First-principles data

hybrid DFT (HSE06) run on tetragonal germania, substitutional Ir on the Ge site, charge +1, spin 1, about D2h symmetry, nucleus: Ge with 6 O at 1.87 to 1.95 Å, 3.47 Å from the atom with the most spin, mean of 4 alike (remark: the isotropic part lacks core polarization) finished: principal ⁷³Ge hyperfine value (smallest in size) = 0.88 MHz, principal ⁷³Ge hyperfine value (middle in size) = 0.94 MHz, principal ⁷³Ge hyperfine value (largest in size) = 0.98 MHz
hybrid DFT (HSE06) run on diamond-cubic germanium (space group Fd3̄m), substitutional Cr atom, at the measured lattice, charge -1, spin 3/2, about C3v symmetry, nucleus: Ge with 4 Ge at 2.45 to 2.46 Å, 3.97 Å from the atom with the most spin, mean of 6 alike (remark: may be spin-contaminated; sensitive to the k-mesh; the isotropic part lacks core polarization) finished: principal ⁷³Ge hyperfine value (smallest in size) = -0.84 MHz, principal ⁷³Ge hyperfine value (middle in size) = -1.72 MHz, principal ⁷³Ge hyperfine value (largest in size) = -1.86 MHz